Simulation summary

At the r2SCAN meta-GGA level, PbInCdRh3 (space group P3m1) shows a ρ of 12.13 g cm⁻³, an energy above the lowest-energy combination of other phases of 61 meV/atom, a cohesive energy (E_coh) of 4.01 eV atom⁻¹ and a density of states at the Fermi level of 0.73 per eV per atom.
According to r2SCAN meta-GGA, AlLi2NaF6 (space group I4_1/acd) has a ρ of 2.75 g cm⁻³, an energy above the lowest-energy combination of other phases of 19 meV/atom and a cohesive energy (E_coh) of 4.75 eV atom⁻¹.
At the r2SCAN+rVV10 level, BiYO4 (space group Fddd) (nonmagnetic calculation) shows a ρ of 7.87 g cm⁻³ and a cohesive energy (E_coh) of 5.24 eV atom⁻¹.
At the r2SCAN meta-GGA level, CuBiBaS3 (space group Cmcm) shows a ρ of 5.81 g cm⁻³, an energy above the lowest-energy combination of other phases of -8 meV/atom and a cohesive energy (E_coh) of 3.94 eV atom⁻¹.